[r2SCAN+rVV10] Mn2VO5 [C2/c]: volume per atom = 12.0 Å³ per atom
[r²SCAN] Nd2PdO4 [I4/mmm]: ρ_calc = 7.68 g cm⁻³, Fermi-level density of states = 0.347 per eV per atom; vs measured: density 7.654 g/cm³ (X-ray density, X-ray powder diffraction)
[r²SCAN] NaZr3N4 [R-3m]: shear modulus = 103 GPa, elastic modulus = 253 GPa
[r²SCAN] (10-12)-oriented LaScPt2Ge2 surface [P-3m1]: vacuum work function = 3.94 eV
[r²SCAN] SmZn12 [I4/mmm]: heat of formation = -0.23 eV atom⁻¹
[r²SCAN] chalcopyrite cadmium silicon diarsenide: heat of formation = -0.20 eV atom⁻¹; vs measured: formation enthalpy -74.5 kJ/mol, or -0.193 eV/atom
[r2SCAN+rVV10] NaTbCdTe3 [Cmcm]: heat of formation = -1.15 eV atom⁻¹
[r²SCAN] (11-21)-oriented BaPd3Sn2 surface [P6mm]: surface formation energy = 0.67 J m-2